First-principles data

| formula | space group | system | functional | remark | result |
|---|---|---|---|---|---|
| Zn2SnO4 (P4122):Ta_Zn 12.5%, 3.1×10²¹ cm⁻³ | - | periodic supercell, dopant charge state q = 0, site next to 6 O, undoped r2SCAN cell parameters, site point group 1, SOC not included | r2SCAN | not checked against measurements; its carriers are neither clearly free nor bound | calculated lowest min.-spin in-gap IB mean energy, E − E_VBM 0.20 eV; calculated E_min(IB, minority spin) − E_VBM for the lowest in-gap impurity band 0.08 eV; calculated lowest spin-minority gap impurity band, upper edge above the VBM 0.33 eV; filling fraction of the lowest-lying minority-spin impurity band within the gap 100 %; localisation on the Ta atom of the lowest minority-spin in-gap impurity band 1 %; weight of the lowest minority-spin in-gap impurity band on the atoms neighboring Ta 9 % |
| NbC (columbium carbide) | Fm-3m, cubic | cadmium in an interstitial position (Cd_i) | PBEsol on r2SCAN geometries | not checked against measurements; the ideal crystal is unstable in this method; it pushes an atom of C off its site | E_sol(Cd) vs. bulk Cd 9.80 eV |
| decomposition of surface-bound PtF3 to surface-bound PtF2 and fluorine adatom on Pt(111) | - | - | r2SCAN+rVV10//rev-vdW-DF2 | the same calculation in rev-vdW-DF2 missed its lab check | forward activation barrier from the adsorbed reactant 0.87 eV |
| pristine Co(0001) | - | surface Co atom (bonded to 2 H and 9 Co; 0.1 Å above the adsorbate-free surface's top heavy atom) beside the adsorbed product of the step H2 → H* + H* (H2 dissociates at a bond to H), surface coverage 1.19 nm⁻² | PBEsol ΔSCF on r2SCAN+rVV10 geometries | the product may have lower forms; about the mean of a spin-split line | binding energy offset of the cobalt 2p3/2 photoemission peak from the substrate's own peak -0.18 eV |